First-principles data

AgCu (P3m1), -2.25% biaxial strain in the (11-20) plane | AM05 | density of electronic states g(E) within roughly 0.2 eV on either side of the Fermi level: 0.287 states/eV per atom | mean Fermi speed: 11.04 10⁵ m/s